Computed values

* Ge2 N4 Si1 (No. 11), (010) facet, 4.6-Å-thick slab: LDA (remark: doubtful: it includes the strain energy of another functional's geometry) surface energy 2.67 J/m2
* HfTiSi4 (Amm2), (010) surface, 5.4 Å film: RPBE (remark: doubtful: it includes the strain energy of another functional's geometry) surface energy 1.93 J/m2
* C1 Hf4 N1 (No. 65), (010) facet, 11.4-Å-thick slab: PET-OMat-S (machine-learned potential) surface energy 1.76 J/m2
* Al1 In1 O3 (No. 9), (010) facet, 9.1-Å-thick slab: RPBE (remark: doubtful: it includes the strain energy of another functional's geometry) surface energy 1.09 J/m2
* Cu3 Pt2 (No. 166), (10-11) facet, 9.2-Å-thick slab: PBE (remark: doubtful: it includes the strain energy of another functional's geometry) surface energy 2.00 J/m2
* Ge1 Si3 Ti1 V1 (No. 5), (100) facet, 6.2-Å-thick slab: PBEsol surface energy 2.04 J/m2
* In5 Mg1 (No. 189), (10-10) facet, 15.1-Å-thick slab: PET-OMAD-S (machine-learned potential) surface energy 0.46 J/m2
* Al1 Cu1 Ga1 (No. 216), (110) facet, 8.1-Å-thick slab: PBE+D4 (remark: doubtful: it includes the strain energy of another functional's geometry) surface energy 1.50 J/m2
* zircon-type hafnium(IV) silicate, (110) facet, 11.7-Å-thick slab: PBEsol (remark: doubtful: it includes the strain energy of another functional's geometry) surface energy 1.38 J/m2
* Ge3 Se2 Sn2 Te3 (No. 8), (010) facet, 6.3-Å-thick slab: PBEsol surface energy 0.39 J/m2
* C4 Si3 Sn1 (No. 156), (11-20) facet, 6.4-Å-thick slab: LDA (remark: doubtful: it includes the strain energy of another functional's geometry) surface energy 2.44 J/m2
* gallium monoarsenide, (110) facet, 12.2-Å-thick slab: PBE surface energy 0.57 J/m2; vs measured: surface energy 0.86 J/m² (zinc-blende, (110) face)
* Cd1 Mg1 Te3 Zn1 (No. 186), (10-10) facet, 3.9-Å-thick slab: revPBE (remark: doubtful: it includes the strain energy of another functional's geometry) surface energy 0.17 J/m2
* PtCoO2 delafossite, (11-20) facet, 7.1-Å-thick slab: r²SCAN+rVV10 (remark: doubtful: it includes the strain energy of another functional's geometry) surface energy 2.25 J/m2
* AuAg (P-6m2), (11-20) surface, 10.2 Å film: PBE surface energy 0.89 J/m2
* Al2 As1 P1 (No. 115), (100) facet, 17.9-Å-thick slab: PBE surface energy 0.80 J/m2
* RuRh2CoAl4 (P4mm), (110) surface, 8.3 Å film: r²SCAN (remark: doubtful: it includes the strain energy of another functional's geometry) surface energy 2.30 J/m2
* Ge1 Mo1 Si5 W2 (No. 8), (010) facet, 9.1-Å-thick slab: PBEsol surface energy 2.40 J/m2
* Mg3 O4 Zn1 (No. 123), (110) facet, 10.7-Å-thick slab: rigid-ion Morse (force field) surface energy 1.08 J/m2
* Ge1 Se1 Sn1 Te1 (No. 160), (11-20) facet, 8.3-Å-thick slab: MACE-MPA-0 (machine-learned potential) surface energy 0.22 J/m2
* Cd4 Te5 Zn1 (No. 44), (100) facet, 6.9-Å-thick slab: PBEsol (remark: doubtful: it includes the strain energy of another functional's geometry) surface energy 0.34 J/m2
* monoclinic zinc tungsten oxide, (010) facet, 5.8-Å-thick slab: SevenNet-l3i5 (machine-learned potential) surface energy 0.30 J/m2
* alpha-PbO2-type tin(IV) oxide (No. 60), (001) facet, 5.3-Å-thick slab: rigid-ion Morse (force field) surface energy 1.89 J/m2
* fluorite-type AuIn2, (111) facet, 11.3-Å-thick slab: r²SCAN (remark: doubtful: it includes the strain energy of another functional's geometry) surface energy 0.63 J/m2
* alpha-cristobalite SiO2 (P41212), (100) surface, 7.6 Å film: SevenNet-0+D3(BJ) (machine-learned potential) surface energy 0.79 J/m2; vs measured: SiO2 (phase not stated): mean surface energy 0.287 J/m²
* WC-type TaC (P-6m2), (11-20) surface, 9.1 Å film: r²SCAN+SOC (remark: doubtful: it includes the strain energy of another functional's geometry) surface energy 2.70 J/m2; vs measured: TaC (phase not stated): mean surface energy 1.29 J/m² (1373 K)
* Au (Fm-3m), (111) surface, 18.8 Å film: r²SCAN (remark: doubtful: it includes the strain energy of another functional's geometry) surface energy 0.79 J/m2; vs measured: Au (Fm-3m): mean surface energy 1.37 J/m² (in ultra high vacuum or helium)
* Ga1 N2 Sc1 (No. 59), (010) facet, 4.5-Å-thick slab: revTPSS (remark: doubtful: it includes the strain energy of another functional's geometry) surface energy 1.02 J/m2
* Al2 Ti1 (No. 63), (001) facet, 3.8-Å-thick slab: r²SCAN (remark: doubtful: it includes the strain energy of another functional's geometry) surface energy 1.83 J/m2
* hexagonal cadmium(II) selenide, (10-10) facet, 15.2-Å-thick slab: MS2 (remark: doubtful: it includes the strain energy of another functional's geometry) surface energy 0.30 J/m2
* Co1 Fe1 (No. 74), (001) facet, 11.9-Å-thick slab: PBEsol surface energy 2.62 J/m2
* Mo1 Ru1 (No. 187), (11-20) facet, 8.3-Å-thick slab: LDA (remark: doubtful: it includes the strain energy of another functional's geometry) surface energy 3.07 J/m2